Q: What does HSE06 give for K2TlNpO5 (Immm, no. 71)?
A: The calculated lowest direct bandgap is 2.85 eV, the calculated SOC-corrected band gap is 2.28 eV and the calculated E_g^dir (with SOC) is 2.53 eV.